Computed values

## ZnS [P3m1], S-site Cl (site 8 of 8), 12.5% Cl
HSE03 results
remark: doubtful
total magnetic moment per cell: 0.125 μ_B
maximum local spin moment: 0.048 μ_B

## B2 CoAl, neutral Al-on-Co antisite defect, 32-atom cell
DFT (PBE) results
remark: doubtful
total magnetic moment per cell: 0.890 μ_B

## antifluorite K<sub>2</sub>O, O-site N, 1 in 8
DFT (PBEsol) results
total magnetic moment per cell: 1 μ_B
maximum local spin moment: 0.841 μ_B

## Li4TiO4 [Cmcm], V substituting for Ti, 1 in 4
DFT (PBE) results
total magnetic moment per cell: 1 μ_B
maximum local spin moment: 0.877 μ_B

## NiBr<sub>2</sub> [R-3m], Ni-site In, 14.3% In
vdW-DF results
total magnetic moment per cell: 11 μ_B
maximum local spin moment: 1.319 μ_B

## Hf<sub>3</sub>N<sub>4</sub> [I4<sub>1</sub>/amd], Hf-site Al (4-fold site), 1 in 12
LAK results
total magnetic moment per cell: 0.983 μ_B
maximum local spin moment: 0.080 μ_B

## GaAl<sub>2</sub>B<sub>2</sub>N<sub>5</sub> [Cm], Al-site Mg (site 1 of 2), 25% Mg
DFT (PBEsol) results
remark: doubtful
total magnetic moment per cell: 0.163 μ_B
maximum local spin moment: 0.054 μ_B

## Y<sub>2</sub>ScInN<sub>4</sub> [Cm], Y-site Ba (site 2 of 2), 25% Ba
DFT (PBE) results
total magnetic moment per cell: 1 μ_B
maximum local spin moment: 0.126 μ_B

## AlInO<sub>3</sub> [R3c], neutral Al vacancy, 40-atom cell
DFT (PBE) results
total magnetic moment per cell: 2.993 μ_B
maximum local spin moment: 0.294 μ_B

## spinel Si<sub>3</sub>N<sub>4</sub>, Si-site Fe (6-fold site), 16.7% Fe
DFT (PBEsol) results
total magnetic moment per cell: 2 μ_B
maximum local spin moment: 1.721 μ_B

## wurtzite AlN, Al-site Ge, 1 in 18
MS2 results
total magnetic moment per cell: 0.926 μ_B
maximum local spin moment: 0.188 μ_B

## Mo2S3Se [P3m1], Bi substituting for Se, 1 in 4
PBE+D3(BJ) results
remark: doubtful: the moment doesn't fit the electron count, so bands are partly filled on this k-mesh
total magnetic moment per cell: 0.559 μ_B
maximum local spin moment: 0.072 μ_B